When the reaction N-H* + MoCl5 → N-MoCl4* + HCl at a full inhibitor layer of acetylacetone (enol) (bound by Hacac + NH2* → C5H7O2* + NH3; 3.4 per nm²) on a-Si3N4 with an areal density of 4.3 per nm² for NH2 and 4.3 per nm² for NH (in-plane cell area 1.16 nm², pressure of the gas 10 Pa) is calculated with transition-state theory on optB88-vdW//r²SCAN+rVV10 (remark: not checked against measurements; from a constrained structure, not a true saddle; its edge-sharing tetrahedra may be unusually reactive; one patch of a glass that a learned potential made; the final products' energy is unknown; the slab has a lower form; with estimated vibrations), the log10 of the net rate per site in s⁻¹, ignoring competing reactions (250 °C) is -48.2, the log10 of the net rate per site in s⁻¹, ignoring competing reactions (400 °C) is -37.8 and the log10 of the net rate per site in s⁻¹, ignoring competing reactions (550 °C) is -31.3.